Computed values

Within r2SCAN+rVV10, a single Fe atom adsorbed on monolayer MoTe2 is found to have a nearest-neighbor Te distance at the lowest-energy site of 2.42 Å, a zad − z_top(clean) at the lowest-energy site of 0.99 Å, a Bader charge at the preferred adsorption site of 0.32 e and an abs(ms) of the adatom from Hirshfeld partitioning, lowest-energy adsorption site of 2.46 Bohr magnetons.
Within r2SCAN+rVV10, the reaction Cr(CO)6 → Cr(CO)5* + CO (neutral ligand's displacement) on β-Si3N4 (0001) surface with NH2 and NH densities of 6.0 and 6.0 nm⁻², respectively (cell cross-section 1.50 nm² parallel to the surface) is found to have a zero-point vibrational contribution to the activation energy out of the adsorbed precursor state of -0.05 eV, a zero-point energy correction to the transition-state energy relative to the separated reactants of -0.04 eV, a change in zero-point energy on adsorption, before reaction of 0.01 eV and a zero-point vibrational energy (ZPVE) correction to the reaction energy between separated reactants and separated products of -0.03 eV.
Within PBE0-D3(BJ)/SMD//B3LYP-D4, the breaking of the Si-N bond of the SiN_x model cluster Si(NH2)F2-N(SiH3)2 by the H3PO4/H3O⁺ pair in water (reactants plus 3 explicit H2O, preformed etchant complex conc. 1 M, associative mechanism) (remark: this method missed its lab check; probably overstates the barrier, as another protonated group would leave first; ωB97M-V's Si-N barriers are far below those from measured etch rates) is found to have an activation free energy at 25 °C (largest rise from the reactants or any earlier minimum) of 29.8 kJ mol⁻¹ and a decadic logarithm of the Eyring–Polanyi rate per bond in s⁻¹ at 25 °C with the pre-formed etchant complex at 1 mol dm⁻³ of 7.6.
Within r2SCAN, an In atom (bonded to 6 O; 3.86 Å from the defect) at interstitial H (charge -1; as H on metal; nearest metals In at 1.8 Å, In at 2.0 Å, Ga at 2.9 Å, In at 3.1 Å and In at 3.3 Å) in amorphous indium gallium oxide with an atomic In:Ga ratio of 3:1 (remark: not checked against measurements; a learned potential made the glass; usually not the lowest form at this charge; without the cell's charged background, about 0.2 eV higher per unit of positive charge; with the core hole its sign may differ) is found to have an initial-state contribution to the In 1s binding energy shift from the average over In atoms in the defect-free film of -0.26 eV and a defect-induced initial-state shift in the In 1s binding energy of the same atom of 0.03 eV.
a wurtzite Al0.86B0.14N(0001) film sandwiched between two W(111) electrodes under short-circuit boundary conditions (8-cation-plane alloy film, zigzag-chain minority-cation order, W (bcc) strained to match, abrupt contacts, single-domain state) was studied in LDA on r2SCAN+rVV10 geometries (remark: the same calculation in HSE06 missed its lab check), where its n-type SBH (polarization away from the interface) equals 2.63 eV, its EC − EF at the interface that the polarisation points towards equals 2.00 eV, its hole SBH at the interface on the tail side of the polarization vector equals 1.85 eV and its Φp (P pointing toward the interface) equals 2.48 eV.
MoOCl4* dissociation to MoCl4* + O* on CO/Mo(321) with 7.2 CO species/nm² (1.11 nm² of surface per periodic cell) was studied in rev-vdW-DF2 (remark: this method missed its lab check on clean surfaces' barriers; the layer rearranges into a higher form than its reference, and a lower one may exist; it may split as it lands; the saddle has no imaginary mode on a rigid slab; further bonds break past the saddle), where its activation energy (Ea) relative to the adsorbed reactant state equals 0.16 eV.
The C-Al pair (C_Si–Al_Si) in α-quartz SiO2 (total magnetic moment 2 μB for q = +1 and 1 μB for q = 0) was studied in DD-r2SCAN + one-dimensional multiphonon theory with HSE06 coupling (remark: the carrier changes its orbital on the way; from an extrapolated curve; near or past the s-wave limit, so it only shows fast capture; such values missed their lab check badly, and real capture can be far faster), where its direct multiphonon hole capture cross-section at 300 K, charge state 0 equals 9.1e-15 cm².
An O atom (bonded to 1 In and 3 Ga; 2.41 Å from the defect) at interstitial H (charge -1; as H on metal; nearest metals Ga at 1.7 Å, In at 1.9 Å, Ga at 3.1 Å, Ga at 3.2 Å and In at 3.2 Å) in amorphous In-Ga oxide (In:Ga = 1:2) was studied in r2SCAN (remark: not checked against measurements; a learned potential made the glass; usually not the lowest form at this charge; includes a lasting rearrangement of the glass; without the cell's charged background, about 0.2 eV higher per unit of positive charge; with the core hole its sign may differ), where its initial-state contribution to the O 1s binding energy shift from the average over O atoms in the defect-free film equals 0.07 eV and its defect-induced initial-state shift in the O 1s binding energy of the same atom equals 0.01 eV.
Within r2SCAN-D4/SMD//B3LYP-D4, the Si-N bond-breaking reaction in wet etching of silicon nitride by aqueous F⁻ (cluster model Si(NH2)3-NH2) (explicit solvation by 4 further H2O, 1 mol dm⁻³ etchant, by an associative mechanism) (remark: this method missed its lab check) is found to have a relative Gibbs energy of TS3 (Si-N scission, 25 °C, separated reactants = 0) of 38.7 kJ mol⁻¹ and a relative free energy of the product complex (PC) at 25 °C, with the sum of the isolated reactants set to zero of -30.2 kJ mol⁻¹.
Within r2SCAN ΔSCF on r2SCAN+rVV10 geometries, a surface Zr atom (bonded to 6 O, and to N of the adsorbate; 1.2 Å below the adsorbate-free surface's top heavy atom) beside the adsorbed product of the step O-Zr(C5H5)(NMe2)2* + O3 → O-Zr(C5H5)(NMe2)(NMeCH2-OOOH)* (earlier: ZrCp(NMe2)3 binds at O-H and loses NMe2 as HNMe2) on hydroxyl-covered monoclinic ZrO2(-111) with a bridging OH density of 4.5 × 10¹⁴ cm⁻² (adsorbed at a surface density of 0.75 × 10¹⁴ per cm²) (remark: its lab check passed, but had no case like this; its calibration, in a metal, may not carry over; the product may have lower forms; less sure for a transition metal in a compound) is found to have a Zr 3d5/2 BE (vs. E_vac of the adsorbate-free surface, one-point calibration to experiment) of 186.29 eV.
t-ZrO2:La (P42/nmc) with 6.25% La on the cation sublattice and 1.56% charge-compensating V_O on the O sublattice (on a (111) polar-phase template at +2% epitaxial strain, in its own energetically favored orientation, one Zr30La2O63 quasirandom configuration) was studied in PBEsol (remark: the same calculation in r2SCAN+rVV10 missed its lab check; the tetragonal cell is distorted, and is tetragonal only on average), where its film energy relative to the polar orthorhombic phase (Pca2_1) film equals -7.9 meV per formula unit.
H interstitial in the interfacial region of Al2O3 on In-terminated (001) InAs (2.0 Å into the InAs from interface 2, the lower cation-terminated (001) face of InAs against Al2O3, bonded to 1 As at charge +1, bonded to 1 In at charge -1, Fermi level at the VBM of InAs, against H2 molecules) was studied in HSE06 (remark: one site in one model; includes a wider rearrangement of the stack; not converged with the cell's size; not checked against measurements), where its E^f (q = +1) equals -0.62 eV.
Within HSE06 on r2SCAN geometries, an O atom (bonded to 2 In and 2 Zn; 3.21 Å from the defect) at an O vacancy with one H 2.2 Å away (charge -1; as H on metal; the missing O was bonded to 1 In and 3 Zn; the metals nearest to the vacant site are Zn at 1.6 Å, In at 1.9 Å, Zn at 2.1 Å, Zn at 2.2 Å and Zn at 3.2 Å) in amorphous indium zinc oxide with an atomic In:Zn ratio of 1:3 (remark: such values missed their lab check; a learned potential made the glass; the structure isn't a minimum in HSE06; it may ionize in a larger cell; metals trap two of the electrons, and in HSE06 such forms are almost never as stable as charge +1) is found to have a ¹⁷O quadrupolar coupling constant C_Q of -3.14 MHz.
Within PBEsol, an adsorbed tin cluster of 2 atoms on clean RuO2(110) (lowest-energy 2D structure, lying flat) (remark: the slab's magnetism may be an artefact) is found to have a shortest Sn-Sn distance in the cluster of 3.67 Å, a shortest interatomic distance to O in the surface of 2.15 Å, a cluster net charge from Bader analysis of 2.34 e, a net spin magnetisation of the cluster by Hirshfeld partitioning of 0.0 Bohr magnetons and a cluster/support interaction energy with the isolated cluster kept at its adsorbed geometry (positive for attraction) of 6.62 eV.
Within HSE06 on r2SCAN geometries, an O atom (bonded to 2 Ga at 1.80 to 1.82 Å) in amorphous gallium zinc oxide with an atomic Ga:Zn ratio of 5:1 (pristine, quenched model 8) (remark: such values missed their lab check; a learned potential made the glass) is found to have a ¹⁷O quadrupolar coupling constant C_Q of 5.58 MHz.
Within rev-vdW-DF2, C adatom (single, isolated) on monolayer h-BN (remark: not checked against measurements; the adatom is metastable, as it's lower once it enters or rearranges the surface) is found to have a ΔE_ads from the free atom (negative = exothermic) of -1.164 eV.
Within r2SCAN, an In atom (bonded to 5 O; 3.00 Å from the defect) at an O vacancy (charge +2; the missing O was bonded to 3 In and 1 Zn; nearest metals Zn at 2.1 Å, In at 2.4 Å, In at 2.5 Å, In at 3.0 Å and Zn at 3.7 Å) in amorphous indium zinc oxide with an atomic In:Zn ratio of 2:1 (remark: such values missed their lab check, which had only other elements; a learned potential made the glass; includes a lasting rearrangement of the glass) is found to have a ¹¹⁵In nuclear quadrupole coupling constant (C_Q) of -309 MHz and a η (EFG) of 0.83.
A Zn atom (bonded to 5 O at 1.92 to 2.33 Å) in a-In–Ga–Zn–O with cation ratio In:Ga:Zn = 1:3:6 (pristine, quenched model 6) was studied in HSE06 on r2SCAN geometries (remark: such values missed their lab check; a learned potential made the glass), where its zinc-67 quadrupolar coupling C_Q equals -18.7 MHz.
Within r2SCAN, an In atom (bonded to 6 O; to 5 O without the defect; 2.56 Å from the defect) at interstitial H (charge +1; as a hydroxyl; nearest metals Zn at 2.4 Å, Zn at 2.5 Å, In at 2.6 Å, Ga at 2.6 Å and Ga at 2.8 Å) in a-In–Ga–Zn–O with cation ratio In:Ga:Zn = 4:1:1 (remark: not checked against measurements; a learned potential made the glass; without the cell's charged background, about 0.2 eV higher per unit of positive charge; with the core hole its sign may differ) is found to have an initial-state contribution to the In 1s binding energy shift from the average over In atoms in the defect-free film of 0.06 eV and a defect-induced initial-state shift in the In 1s binding energy of the same atom of 0.46 eV.
Within r2SCAN molecular dynamics, a PKA on the S sublattice of MoS2 (2H polytype, bonded to 3 Mo, 150-atom supercell at 0 K, r2SCAN+rVV10 lattice, recoil along [0.8 -1 0.2 -0.14], 60° off a bond direction, passing 1.4 Å from the S atom 2.8 Å ahead) (remark: not checked against measurements) is found to have a stored energy of the relaxed damage for a recoil energy of 13.1 eV of 6.00 eV and a stored energy of the relaxed damage for a recoil energy of 14.3 eV of 6.00 eV.
An O atom (bonded to 1 In and 2 Ga; 2.96 Å from the defect) at an O vacancy holding one H (charge -1; as H on metal; the missing O was bonded to 1 In, 2 Ga and 1 Zn; nearest metals Zn at 1.9 Å, Ga at 1.9 Å, In at 2.5 Å, Ga at 2.9 Å and Ga at 3.1 Å) in a-InGaZnO4 was studied in r2SCAN (remark: not checked against measurements; a learned potential made the glass; it may ionize in a larger cell; metals trap two of the electrons, and in HSE06 such forms are almost never as stable as charge +1; includes a lasting rearrangement of the glass; without the cell's charged background, about 0.2 eV higher per unit of positive charge; with the core hole its sign may differ), where its initial-state contribution to the O 1s binding energy shift from the average over O atoms in the defect-free film equals 0.68 eV and its defect-induced initial-state shift in the O 1s binding energy of the same atom equals 0.16 eV.
a single Ni adatom on monolayer 1T-ZrS2 was studied in HSE06//r2SCAN+rVV10 (remark: the same calculation in r2SCAN+rVV10 missed its lab check on barriers), where its adatom migration barrier for hopping in the most favorable direction equals 0.968 eV.
Within PBEsol on HSE06 geometries, the S-Hf pair (S_N–Hf_Al) in wurtzite AlN (charge +1, spin 1/2, about Cs symmetry, nucleus: Al with 4 N at 1.86 to 1.90 Å, 3.23 Å from the atom with the most spin, mean of 2 alike) is found to have an aluminum-27 nuclear quadrupole coupling eQV_zz/h of -2.88 MHz and a N↑ − N↓ in the atom's Voronoi cell of 0.007 electrons.
One H2O molecule in MgAl2O4 (amorphous) (solute at rest in its lowest-energy site in one amorphous cell, centred 2.18 Å from the nearest atom of the solute-free host, minimum solute–host separation r(H–O) = 1.65 Å) was studied in r2SCAN+rVV10 (remark: a learned potential made the glass; bonds of the glass change; for the intact gas, which may also react with the glass), where its harmonic vibrational frequency of the guest's 7th highest mode with the glass atoms frozen equals 310 cm^-1, its harmonic vibrational frequency of the guest's 8th highest mode with the glass atoms frozen equals 260 cm^-1 and its harmonic vibrational frequency of the guest's 9th highest mode with the glass atoms frozen equals 240 cm^-1.
Within PBEsol, cation-substituted wurtzite AlN with 25 Mg and 25 Hf atoms per 100 cation sites and the dopants filling neighboring c-plane layers one at a time (σ = 0, Al24Mg12Hf12N48 cell, uniform +P → layered hexagonal → −P switching) (remark: not checked against measurements) is found to have a ferroelectric switching barrier of 38.5 meV per formula unit, a relative energy of the reversed state (initial state = 0, dopants not redistributed) of 0.0 meV per formula unit and a c-axis spontaneous polarization, half the polarization change on switching of 117.8 μC/cm².
Within RPBE//r2SCAN+rVV10, the reaction Pd* + 2 Cl* + 2 H2(g) → Pd vacancy + PdH2(g) + 2 HCl(g) at a top Pd atom (originally bonded to 4 Cl) on α-PdCl2(110) (simulation cell with a 1.55 nm² cross-section parallel to the surface) (remark: r2SCAN+rVV10 missed its lab check on which materials etch) is found to have a ΔE_overall per atom removed of 2.56 eV.
Within G0W0@ωB97X-D3(BJ)//ωB97X-D3(BJ), gaseous TaCl5(NMe3) (name: pentachloro(trimethylamine)tantalum) (remark: not checked against measurements) is found to have a vertical ionization energy from occupied level 19 (counted from the HOMO, degenerate levels as one) of 24.4 eV, a vertical ionization energy from occupied level 20 (counted from the HOMO, degenerate levels as one) of 25.1 eV and a vertical ionization energy from occupied level 21 (counted from the HOMO, degenerate levels as one) of 29.9 eV.
Within r2SCAN+rVV10, one Zn atom on free-standing monolayer 1H-WSe2 with O in place of one Se of the upper face (where it lands from above) is found to have a QTAIM charge of Zn of 0.15 e, a Hirshfeld-partitioned spin magnetization on Zn of 0.00 Bohr magnetons, a net spin moment of 0.0 Bohr magnetons and a shortest Zn–O interatomic distance of 2.42 Å.
Within binary-encounter-Bethe (BEB) theory on Hartree-Fock orbitals with an ωB97M-V threshold, gaseous MoCl5(thf) (name: pentachloro(tetrahydrofuran)molybdenum) (remark: not checked against measurements; its ionization threshold is unsure) is found to have a maximum total ionisation cross section by electron impact of 29.6 Å² and an E(σ_max) for electron-impact ionization of 76 eV.
Within r2SCAN+rVV10, Se-site B (B_Se) in As2Se3 (#12) (4i Wyckoff site, 3 As neighbours, mean distance 2.64 Å) is found to have a B–As nearest-neighbour bond length for charge +3 of 2.02 Å, a B dopant offset from the lattice site at q = +3 of 2.39 Å, a B–Se nearest-neighbour bond length for charge +1 of 2.04 Å, a B dopant offset from the lattice site at q = +1 of 2.03 Å, a B–As nearest-neighbour bond length for charge -3 of 2.10 Å and a B dopant offset from the lattice site at q = -3 of 0.32 Å.
Hf0.5Zr0.5O2 in the antipolar Pbca structure, dual-substituted on the cation sublattice with 9.38% Ga and 9.38% V (fully relaxed, single Hf13Zr13Ga3V3O64 SQS) was studied in LDA (remark: not checked against measurements), where its shortest pseudocubic lattice parameter equals 4.917 Å, its bpc (apc ≤ bpc ≤ cpc) equals 4.974 Å and its longest pseudocubic lattice constant equals 5.142 Å.
perovskite CaTiO3:Ba,Zr (4 Ba_Ca + 4 Zr_Ti per 8 f.u.) (one quasirandom arrangement, vanishing stress tensor, sp. gr. P1, pseudocubic directions labeled so that a ≤ b ≤ c) was studied in PBEsol on r2SCAN+rVV10 geometries (remark: not checked against measurements), where its mean Born effective charge Z*aa of Ca equals 2.56 e, its ⟨Z*bb⟩ of Ca equals 2.58 e, its average Born effective charge of Ca along the c axis equals 2.51 e, its mean Born effective charge Z*aa of Ba equals 2.69 e, its ⟨Z*bb⟩ of Ba equals 2.71 e and its average Born effective charge of Ba along the c axis equals 2.84 e.